N₂H₄(ads) → NH₂NH(ads) + H(ads) on chd-precovered (1.2 nm⁻²) Ru(10-15), 1.69 nm² cell, chd: 1,3-cyclohexadiene; harmonic transition-state theory on optB88-vdW//rev-vdW-DF2 (remark: the same calculation in rev-vdW-DF2 missed its lab check on clean surfaces' barriers; any barrier to entering the layer is left out); log10 of the reactive sticking coefficient at 300 °C, neglecting site blocking by the layer: 0.0
formation of 2 NH₂* from N₂H₄* on Mo(321) with acac preadsorbed at an areal density of 1.8 nm⁻², 1.67 nm² cell, acac: acetylacetonate; harmonic transition-state theory on RPBE//rev-vdW-DF2 (remark: the layer has a lower arrangement that the search missed; any barrier to entering the layer is left out); log10 of the reactive sticking coefficient at 300 °C, neglecting site blocking by the layer: 0.0